{"compound": "oxidative addition reaction Co(CO)3 + H2O → CoH(OH)(CO)3 in the gas phase", "method": "PBE0-D3(BJ)//ωB97X-D3(BJ)", "remark": "the same calculation in ωB97M-V missed its lab check on transition metals' reaction enthalpies", "enthalpy change of the reaction at 298 K [kJ mol⁻¹]": 48.9}
{"compound": "the gas-phase reaction Al(C2H5)2(CH3O) → Al(C2H5)2 + CH3O", "method": "RPBE//PBE0-D3(BJ)", "remark": "not checked against measurements", "reaction enthalpy Δ_rH at T = 298 K [kJ mol⁻¹]": 420.1}
{"compound": "the gas-phase protolysis Ir(EtCp)(chd) + HCOOH → Ir(HCOO)(chd) + EtCpH", "system": "EtCpH: 1-ethylcyclopentadiene, chd: 1,3-cyclohexadiene", "method": "PBE0-D3(BJ)//ωB97X-D3(BJ)", "remark": "the same calculation in ωB97M-V missed its lab check on transition metals' reaction enthalpies", "enthalpy change of the reaction at 298 K [kJ mol⁻¹]": 128.7}
{"compound": "gas-phase proton-transfer reaction MoO2Br2 + HCOOH → MoO2(HCOO)Br + HBr", "method": "ωB97M-V//ωB97X-D3(BJ)", "remark": "this method missed its lab check on transition metals' reaction enthalpies", "enthalpy change of the reaction at 298 K [kJ mol⁻¹]": 23.5, "reaction free energy ΔG at 100 °C and 1 bar [kJ mol⁻¹]": 32.3, "reaction free energy ΔG at 200 °C and 1 bar [kJ mol⁻¹]": 34.6, "reaction free energy ΔG at 300 °C and 1 bar [kJ mol⁻¹]": 36.8, "reaction free energy ΔG at 400 °C and 1 bar [kJ mol⁻¹]": 38.8}
{"compound": "gas-phase reaction Hf(NMe2)(OMe)3 → HfH(OMe)3 + MeN=CH2", "method": "PBE0-D3(BJ)", "remark": "not checked against measurements", "reaction enthalpy ΔH_r at T = 298 K [kJ mol⁻¹]": 192.2, "ΔS of reaction at T = 298 K and p = 1 bar [J/(mol K)]": 147}
{"compound": "the gas-phase reaction Cu(hfac)(cod) → Cu(hfac) + cod", "system": "cod: 1,5-cyclooctadiene, hfac: hexafluoroacetylacetonate", "method": "r²SCAN-D4//PBE0-D3(BJ)", "remark": "not checked against measurements", "reaction enthalpy Δ_rH at T = 298 K [kJ mol⁻¹]": 217.5}
{"compound": "the gas-phase protolysis SiH2Cl2 + CH3CH(CH3)OH → SiH2ClOCH(CH3)2 + HCl", "method": "CCSD(T)//ωB97X-D3(BJ)", "enthalpy change of the reaction at 298 K [kJ mol⁻¹]": -20.2}
{"compound": "exchange reaction TaBr5(g) + SiH2Cl2(g) → TaHBr4(g) + SiHBrCl2(g)", "method": "PBE0-D3(BJ)//ωB97X-D3(BJ)", "remark": "not checked against measurements", "enthalpy change of the reaction at 298 K [kJ mol⁻¹]": 26.1}
{"compound": "gas-phase reaction Sc(MeCp)3 → Sc(cyclo[C(CH2)CHCHCHCH])(MeCp) + cyclo[C(CH3)CHCH2CHCH]", "method": "RPBE//PBE0-D3(BJ)", "remark": "not checked against measurements", "reaction enthalpy Δ_rH at T = 298 K [kJ mol⁻¹]": 111.1}
{"compound": "gas-phase abstraction Ir(MeCp)(cod) + OH → Ir(cyclo[CH2CH2CHCHCH2CHCHCH])(MeCp) + H2O", "system": "cod: 1,5-cyclooctadiene", "method": "PBE0-D3(BJ)//ωB97X-D3(BJ)", "remark": "the same calculation in ωB97M-V missed its lab check on transition metals' reaction enthalpies", "enthalpy change of the reaction at 298 K [kJ mol⁻¹]": -110.1}
{"compound": "oxidative addition reaction CoCl2 + HCl → CoHCl3 in the gas phase", "method": "r²SCAN-D4//ωB97X-D3(BJ)", "remark": "the same calculation in ωB97M-V missed its lab check on transition metals' reaction enthalpies; spin-contaminated; a species has a lower, rearranged form", "enthalpy change of the reaction at 298 K [kJ mol⁻¹]": 95.7}
{"compound": "gas-phase reaction CF2CCHC(CF2)OH → CF2CCHC(CF2)O + H", "method": "optB88-vdW//PBE0-D3(BJ)", "reaction enthalpy Δ_rH at T = 298 K [kJ mol⁻¹]": 327.1}
{"compound": "gas-phase reaction Al(N(CH3)2)2(acac) → Al(N(CH3)2)(acac) + N(CH3)2", "system": "acac: acetylacetonate", "method": "r²SCAN-D4//PBE0-D3(BJ)", "remark": "not checked against measurements", "reaction enthalpy Δ_rH at T = 298 K [kJ mol⁻¹]": 338.4}
{"compound": "the gas-phase reaction Si(CH3)3(N(CH3)2) + Si(O)(OSiH3)2 → Si(CH3)3(OSi(OSiH3)2(N(CH3)2))", "system": "second reactant: a molecular model of a silanone, which is an Si=O; surface modeled: silica", "method": "r²SCAN-D4//ωB97X-D3(BJ)", "remark": "not checked against measurements", "enthalpy change of the reaction at 298 K [kJ mol⁻¹]": -331.7}
{"compound": "gas-phase reaction ZnCl(OiPr) → ZnCl(OH) + propene", "method": "PBE0-D3(BJ)", "remark": "not checked against measurements", "reaction enthalpy ΔH_r at T = 298 K [kJ mol⁻¹]": 66.6, "ΔS of reaction at T = 298 K and p = 1 bar [J/(mol K)]": 172}
{"compound": "reaction SiH3N(CH3)2(g) + SiHCl3(g) → CH3N(CH3)SiH2SiCl3(g) + H2(g)", "method": "PW6B95-D3(BJ)//ωB97X-D3(BJ)", "remark": "not checked against measurements", "enthalpy change of the reaction at 298 K [kJ mol⁻¹]": -1.6}
{"compound": "exchange reaction IrF6(g) + SiH2Cl2(g) → IrHF5(g) + SiHCl2F(g)", "method": "PW6B95-D3(BJ)//ωB97X-D3(BJ)", "remark": "not checked against measurements; strong spin-orbit coupling is left out", "enthalpy change of the reaction at 298 K [kJ mol⁻¹]": -154.2}
{"compound": "gas-phase reaction Mo(NEtMe)6 + H2O → Mo(NEtMe)5(OH) + HNEtMe", "method": "PBE0-D3(BJ)", "remark": "not checked against measurements", "reaction enthalpy ΔH_r at T = 298 K [kJ mol⁻¹]": -37.9, "ΔS of reaction at T = 298 K and p = 1 bar [J/(mol K)]": 63}
{"compound": "the gas-phase reaction Al(C2H5)I2 → Al(C2H5)I + I", "method": "rev-vdW-DF2//PBE0-D3(BJ)", "remark": "not checked against measurements", "reaction enthalpy Δ_rH at T = 298 K [kJ mol⁻¹]": 321.2}
{"compound": "the gas-phase ligand exchange Pt(acac)2 + AlH3 → PtH(acac) + AlH2(acac)", "system": "acac: acetylacetonate", "method": "PW6B95-D3(BJ)//ωB97X-D3(BJ)", "remark": "not checked against measurements", "enthalpy change of the reaction at 298 K [kJ mol⁻¹]": -99.4}
{"compound": "gas-phase reaction Rh(Me-amd)(cod) + NH3 → Rh(NH2)(cod) + HMe-amd", "system": "Me-amd: N,N'-dimethylacetamidinato, cod: 1,5-cyclooctadiene", "method": "r²SCAN-D4//PBE0-D3(BJ)", "remark": "not checked against measurements", "reaction enthalpy ΔH_r at T = 298 K [kJ mol⁻¹]": 135.4}
{"compound": "homogeneous gas reaction WBr5 + H → WBr4 + HBr (abstraction by H)", "method": "PBE0-D3(BJ)//ωB97X-D3(BJ)", "remark": "the same calculation in ωB97M-V missed its lab check on transition metals' reaction enthalpies; strong spin-orbit coupling is left out", "enthalpy change of the reaction at 298 K [kJ mol⁻¹]": -173.0}
{"compound": "gas-phase reaction Ni(tmeda)Cl2 → NiCl2 + tmeda", "system": "tmeda: tetramethylethylenediamine", "method": "PBE0-D3(BJ)", "remark": "not checked against measurements", "reaction enthalpy Δ_rH at T = 298 K [kJ mol⁻¹]": 224.5, "molar reaction entropy at 298 K, 1 bar [J/(mol K)]": 181}
{"compound": "the gas-phase reaction PtMe2(cod) + SiH4 → PtHMe(cod) + SiH3Me", "system": "cod: 1,5-cyclooctadiene", "method": "CCSD(T)//PBE0-D3(BJ)", "remark": "not checked against measurements", "reaction enthalpy ΔH_r at T = 298 K [kJ mol⁻¹]": -28.7}
{"compound": "gas-phase reaction GaH2F → GaH + HF", "method": "ωB97M-V//PBE0-D3(BJ)", "remark": "not checked against measurements", "reaction enthalpy ΔH_r at T = 298 K [kJ mol⁻¹]": 152.8, "reaction free energy at 298 K and 1 bar [kJ mol⁻¹]": 117, "reaction free energy at 500 K and 1 bar [kJ mol⁻¹]": 92, "reaction free energy at 700 K and 1 bar [kJ mol⁻¹]": 68}
{"compound": "the gas-phase reaction Al(EtCp)(CH3)2 → Al(CH3)2 + EtCp", "method": "ωB97M(2)//PBE0-D3(BJ)", "remark": "not checked against measurements", "reaction enthalpy Δ_rH at T = 298 K [kJ mol⁻¹]": 336.1}
{"compound": "reaction AlH(CH3)2(g) + Si2H6(g) → AlH(SiH3)(CH3)(g) + SiH3CH3(g)", "method": "r²SCAN-D4//ωB97X-D3(BJ)", "remark": "not checked against measurements", "enthalpy change of the reaction at 298 K [kJ mol⁻¹]": 3.2}
{"compound": "the gas-phase reaction GeMe3(iBu) → GeHMe3 + Me2C=CH2", "method": "ωB97M(2)//PBE0-D3(BJ)", "remark": "not checked against measurements", "reaction enthalpy ΔH_r at T = 298 K [kJ mol⁻¹]": 97.7}
{"compound": "gas-phase reaction ZrEt4 + HF → ZrEt3F + C2H6", "method": "ωB97M(2)//PBE0-D3(BJ)", "remark": "not checked against measurements", "reaction enthalpy ΔH_r at T = 298 K [kJ mol⁻¹]": -251.9}
{"compound": "gas-phase reaction Al(CH3O)(CH3)2 → Al(CH3)2 + CH3O", "method": "RPBE//PBE0-D3(BJ)", "remark": "not checked against measurements", "reaction enthalpy Δ_rH at T = 298 K [kJ mol⁻¹]": 423.7}
{"compound": "the gas-phase protolysis SiCl(CH3)3 + CH3OH → SiCl(CH3)2(OCH3) + CH4", "method": "PBE0-D3(BJ)//ωB97X-D3(BJ)", "enthalpy change of the reaction at 298 K [kJ mol⁻¹]": -104.3}
{"compound": "gas-phase reaction SiCl4 + H2S → SiCl3(SH) + HCl", "method": "ωB97M-V//PBE0-D3(BJ)", "remark": "not checked against measurements", "reaction enthalpy ΔH_r at T = 298 K [kJ mol⁻¹]": 33.3, "reaction free energy at 298 K and 1 bar [kJ mol⁻¹]": 29, "reaction free energy at 500 K and 1 bar [kJ mol⁻¹]": 26, "reaction free energy at 700 K and 1 bar [kJ mol⁻¹]": 23}